First-principles data

Compound, Case, Method, Remark, Result
InGaZnO4 in a low-density amorphous state at 4.75 g/cm³, hydroxyl's O at interstitial H (charge -1; with two electrons trapped on metals), LAK on r2SCAN geometries, such values missed their lab check; a learned potential made the glass; some sites may ionize in a larger cell; some sites include a lasting rearrangement of the glass; most sites are probably less stable than at charge +1, "mean magnitude of the ¹⁷O quadrupolar coupling constant C_Q over 32 sites 6.23 MHz; minimum absolute nuclear quadrupole coupling constant C_Q of oxygen-17 among 32 sites 4.38 MHz; ¹⁷O NMR quadrupolar coupling magnitude abs(C_Q), highest of 32 sites 7.91 MHz; ¹⁷O NQCC (C_Q) magnitude scatter (1σ, N = 32 sites) 0.85 MHz; mean magnitude of the ¹⁷O quadrupolar coupling constant C_Q over the 4 sites coordinated by 2 In and 1 Zn 6.68 MHz; mean magnitude of the ¹⁷O quadrupolar coupling constant C_Q over the 6 sites coordinated by 1 In and 1 Ga 6.06 MHz"
"amorphous multicomponent oxide with In, Ga and Zn cations in a mole ratio of 10:1:1", O atom (of those within 4 Å) whose 1s level changes most at an O vacancy (charge 0), r2SCAN, such values missed their lab check; a learned potential made the glass; most sites may ionize in a larger cell; some sites include a lasting rearrangement of the glass, "mean magnitude of the ¹⁷O quadrupolar coupling constant C_Q over 14 sites 3.14 MHz; minimum absolute nuclear quadrupole coupling constant C_Q of oxygen-17 among 14 sites 1.10 MHz; ¹⁷O NMR quadrupolar coupling magnitude abs(C_Q), highest of 14 sites 6.02 MHz; ¹⁷O NQCC (C_Q) magnitude scatter (1σ, N = 14 sites) 1.61 MHz; mean magnitude of the ¹⁷O quadrupolar coupling constant C_Q over the 3 sites coordinated by 2 In and 1 Ga 4.64 MHz; size of the quadrupole coupling C_Q of ¹⁷O (mean over the 5 sites where it's bonded to 4 In) 2.21 MHz"
amorphous Ga2O3, O atom (of those within 4 Å) whose 1s level changes most at an O vacancy holding one H (charge -1; with two electrons trapped on metals), r2SCAN, such values missed their lab check; a learned potential made the glass; some sites include a lasting rearrangement of the glass; most sites are probably less stable than at charge +1, "mean magnitude of the ¹⁷O quadrupolar coupling constant C_Q over 12 sites 5.11 MHz; minimum absolute nuclear quadrupole coupling constant C_Q of oxygen-17 among 12 sites 2.99 MHz; ¹⁷O NMR quadrupolar coupling magnitude abs(C_Q), highest of 12 sites 7.38 MHz; ¹⁷O NQCC (C_Q) magnitude scatter (1σ, N = 12 sites) 1.13 MHz"
amorphous In-Ga-Zn oxide (In:Ga:Zn = 2:1:1), O atom (of those within 4 Å) whose 1s level changes most at an O vacancy (charge +2), HSE06 on r2SCAN geometries, such values missed their lab check; a learned potential made the glass; some sites aren't minima in HSE06; some sites include a lasting rearrangement of the glass, "mean magnitude of the ¹⁷O quadrupolar coupling constant C_Q over the 3 sites coordinated by 2 In and 2 Zn 2.98 MHz; size of the quadrupole coupling C_Q of ¹⁷O (mean over the 5 sites where it's bonded to 1 In, 1 Ga and 1 Zn) 4.65 MHz"
amorphous In-Zn oxide (In:Zn = 1:1), O atom (of those within 4 Å) whose 1s level changes most at an O vacancy holding one H (charge +1), LAK on r2SCAN geometries, such values missed their lab check; a learned potential made the glass; some sites include a lasting rearrangement of the glass, "mean magnitude of the ¹⁷O quadrupolar coupling constant C_Q over 12 sites 3.06 MHz; minimum absolute nuclear quadrupole coupling constant C_Q of oxygen-17 among 12 sites 1.74 MHz; ¹⁷O NMR quadrupolar coupling magnitude abs(C_Q), highest of 12 sites 4.88 MHz; ¹⁷O NQCC (C_Q) magnitude scatter (1σ, N = 12 sites) 0.96 MHz; mean magnitude of the ¹⁷O quadrupolar coupling constant C_Q over the 4 sites coordinated by 2 In and 2 Zn 2.89 MHz; mean magnitude of the ¹⁷O quadrupolar coupling constant C_Q over the 4 sites coordinated by 3 In and 1 Zn 2.71 MHz"
"amorphous multicomponent oxide with In, Ga and Zn cations in a mole ratio of 2:1:2", O atom (of those within 4 Å) whose 1s level changes most at an O vacancy holding two H (charge 0), r2SCAN, such values missed their lab check; a learned potential made the glass; some sites include a lasting rearrangement of the glass, "mean magnitude of the ¹⁷O quadrupolar coupling constant C_Q over 4 sites 3.13 MHz; minimum absolute nuclear quadrupole coupling constant C_Q of oxygen-17 among 4 sites 2.49 MHz; ¹⁷O NMR quadrupolar coupling magnitude abs(C_Q), highest of 4 sites 3.69 MHz; ¹⁷O NQCC (C_Q) magnitude scatter (1σ, N = 4 sites) 0.53 MHz"